reaction TiO(CH3CH(CH3)O)2* → Ti(CH3CH(CH3)O)2* + O* on N/Ti-terminated TiN(100) / RPBE//rev-vdW-DF2 (remark: this method puts whole depositions too far uphill) / reaction energy with each species adsorbed separately 1.66 eV
NiSe7Ta2 (space group C2/m), relaxed using the r2SCAN functional, b the shortest axis and c the longest / HSE06 + Boltzmann transport with a constant mean free path (remark: the same calculation in r2SCAN missed its lab check; without dispersion, so weakly bound layers or chains may lie too far apart; its Fermi surface is small, so slight doping could change this greatly; so anisotropic that a polycrystal's value can lie far from the mean) / apparent Hall density at T = 295 K based on the magnitude of the average RH 0.0631 ×10²² cm⁻³ / Hall mobility at 295 K normalized to a 1 nm mean free path 4.61 cm²/(V s)
α-Al2O3 (space group R-3c), tantalum interstitial, charge +2, spin 1/2, about Ci symmetry, nucleus: Ta with 6 O at 2.08 to 2.11 Å and 2 Al at 2.33 Å, part of the defect and with the most spin / DD-PBE0 on HSE06 geometries (remark: this charge is never the stable one) / ∫(ρ↑ − ρ↓) dV over the atom's Voronoi cell 0.685 electrons
cubic In2O3, barium on the indium site, In site with S6 symmetry, charge state -1, free-carrier scattering neglected, defect concentration 1 × 10²⁰ cm⁻³, at 300 K, within the RTA / r2SCAN + T-matrix and Boltzmann transport (remark: this method missed its lab check on dopants that give free carriers; the defect's scattering is probably a little low) / frequency at which the cumulative κL reaches 50% of its total 1.5 THz / phonon mean free path (MFP) at which cumulative κ reaches 50% of the total 110 nm
short-circuited W(110)/Hf0.5Zr0.5O2(001)/W(110) capacitor with a polar Pca2_1 film, 8 cation planes thick, ordered alloy, bcc W strained to fit the film, abrupt single-domain model, polarization counted from cubic fluorite, polarized from bottom to top, with one added O atom in the top electrode, one per 79 Å², neutral cell / r2SCAN+rVV10 (remark: not checked against measurements) / added-O to nearest-W distance (relaxed) 1.97 Å
hydroxylated monoclinic HfO2(-111), with 2.3 terminal OH and 2.3 bridging OH per nm², Cl atom (bonded to Si, and to Hf of the surface) of intact adsorbed SiCl2, coverage 0.76 per nm² / HSE06 ΔSCF on r2SCAN+rVV10 geometries (remark: its lab check passed, but had no case like this; at best metastable, as a reacted form is lower) / Cl 2p3/2 BE (vs. E_vac of the adsorbate-free surface, one-point calibration to experiment) 203.56 eV
H3PO4-aided aqueous reaction of water with the SiO2 model cluster Si(OH)3-OSi(OH)F2 that breaks the Si–O bond, associative pathway, 3 additional explicit waters, etchant concentration 1 mol/L / ωB97M-V/SMD//B3LYP-D4 (remark: this method missed its lab check) / Eel(INT2, adduct) − Eel(separated reactants) -6.1 kJ mol⁻¹
dissociation of adsorbed SiF3 into adsorbed SiF2 and F on Rh(100) / r2SCAN+rVV10//rev-vdW-DF2 (remark: the same calculation in rev-vdW-DF2 missed its lab check) / intrinsic activation energy of the surface step, from the adsorbed reactant 1.13 eV